Crystal & Space group & System & Theory & Remark & Result \\
\hline
orthorhombic rhodium silicide (RhSi) & Pnma & oxygen hopping between interstitial positions & DFT (r2SCAN) & not checked against measurements & migration barrier for diffusion in three dimensions (without zero-point energy) 1.48 eV; migration barrier for diffusion in three dimensions (with zero-point energy) 1.45 eV \\
IrAl & Pm-3m & F migration by the interstitial mechanism & r²SCAN+rVV10 on rescaled r²SCAN geometries & not checked against measurements; the real crystal is probably full of vacancies, unlike this ideal one & migration barrier for diffusion in three dimensions (without zero-point energy) 0.47 eV; migration barrier for diffusion in three dimensions (with zero-point energy from r2SCAN) 0.46 eV \\
tetragonal titanium aluminide (TiAl) & P4/mmm & sulfur hopping between interstitial positions & DFT (r2SCAN) & not checked against measurements; run without spin, though r2SCAN would give the crystal moments & migration barrier for diffusion in three dimensions (without zero-point energy) 2.00 eV; migration barrier for diffusion in three dimensions (with zero-point energy) 1.97 eV \\
Mo & Im-3m & F migration by the interstitial mechanism & RPBE on rescaled r²SCAN geometries & not checked against measurements & migration barrier for diffusion in three dimensions (without zero-point energy) 0.19 eV; migration barrier for diffusion in three dimensions (with zero-point energy from r2SCAN) 0.16 eV \\
cubic cobalt monosilicide (CoSi) & P213 & oxygen hopping between interstitial positions & r²SCAN+rVV10 on rescaled r²SCAN geometries & not checked against measurements & migration barrier for diffusion in three dimensions (without zero-point energy) 1.08 eV; migration barrier for diffusion in three dimensions (with zero-point energy from r2SCAN) 1.04 eV \\
cubic platinum (Pt) & Fm-3m & boron hopping between interstitial positions & PBEsol on rescaled r²SCAN geometries & the same calculation in r2SCAN missed its lab check on diffusivities; run without spin, though r2SCAN would give the crystal moments & migration barrier for diffusion in three dimensions (without zero-point energy) 1.34 eV; migration barrier for diffusion in three dimensions (with zero-point energy from r2SCAN) 1.33 eV \\
cubic nickel monoaluminide (NiAl) & Pm-3m & bromine hopping between interstitial positions & DFT (r2SCAN) & not checked against measurements; the small cell strains the interstitial, raising its energy; the small cell strains the saddle, raising its energy & migration barrier for diffusion in three dimensions (without zero-point energy) 0.37 eV; migration barrier for diffusion in three dimensions (with zero-point energy) 0.36 eV \\
tetragonal dititanium nitride (Ti2N) & P42/mnm & carbon hopping between interstitial positions, at rest C takes a site of N and pushes that atom out & r²SCAN+rVV10 on rescaled r²SCAN geometries & not checked against measurements; the lowest interstitial has a host atom off its site, which may take a high barrier to reach; in the undisturbed crystal it would dissolve less, bind to vacancies much more strongly and perhaps move faster; reaching this path from the most stable site may cost more & migration barrier for diffusion in three dimensions (without zero-point energy) 2.93 eV; migration barrier for diffusion in three dimensions (with zero-point energy from r2SCAN) 2.90 eV \\
cubic niobium (Nb) & Im-3m & nitrogen hopping between interstitial positions & PBEsol on rescaled r²SCAN geometries & the same calculation in r2SCAN missed its lab check on diffusivities & migration barrier for diffusion in three dimensions (without zero-point energy) 1.50 eV; migration barrier for diffusion in three dimensions (with zero-point energy from r2SCAN) 1.47 eV \\
CuAl2 & I4/mcm & C migration by the interstitial mechanism & DFT (r2SCAN) & not checked against measurements & migration barrier for diffusion in three dimensions (without zero-point energy) 2.15 eV; migration barrier for diffusion in three dimensions (with zero-point energy) 2.12 eV \\
cubic Mo3Al & Pm-3n & oxygen hopping between interstitial positions & RPBE on rescaled r²SCAN geometries & not checked against measurements & migration barrier for diffusion in three dimensions (without zero-point energy) 0.40 eV; migration barrier for diffusion in three dimensions (with zero-point energy from r2SCAN) 0.37 eV \\
cubic titanium nitride (TiN) & Fm-3m & boron hopping between interstitial positions & DFT (r2SCAN) & not checked against measurements & migration barrier for diffusion in three dimensions (without zero-point energy) 1.03 eV; migration barrier for diffusion in three dimensions (with zero-point energy) 1.01 eV \\
orthorhombic titanium disilicide (TiSi2) & Cmcm & oxygen hopping between interstitial positions & DFT (r2SCAN) & not checked against measurements; reaching this path from the most stable site may cost more & migration barrier for diffusion in three dimensions (without zero-point energy) 1.11 eV; migration barrier for diffusion in three dimensions (with zero-point energy) 1.09 eV \\
tetragonal TiAlN2 & I41/amd & fluorine hopping between interstitial positions, at rest F takes a site of N and pushes that atom out & r²SCAN+rVV10 on rescaled r²SCAN geometries & not checked against measurements; reaching this path from the most stable site may cost more & migration barrier for diffusion in three dimensions (without zero-point energy) 0.91 eV; migration barrier for diffusion in three dimensions (with zero-point energy from r2SCAN) 0.93 eV \\
RuAl & Pm-3m & S migration by the interstitial mechanism & PBEsol on rescaled r²SCAN geometries & not checked against measurements & migration barrier for diffusion in three dimensions (without zero-point energy) 1.16 eV; migration barrier for diffusion in three dimensions (with zero-point energy from r2SCAN) 1.14 eV \\
cubic cobalt aluminide (CoAl) & Pm-3m & fluorine hopping between interstitial positions & PBEsol on rescaled r²SCAN geometries & not checked against measurements; run without spin, though r2SCAN would give the crystal moments & migration barrier for diffusion in three dimensions (without zero-point energy) 0.25 eV; migration barrier for diffusion in three dimensions (with zero-point energy from r2SCAN) 0.23 eV \\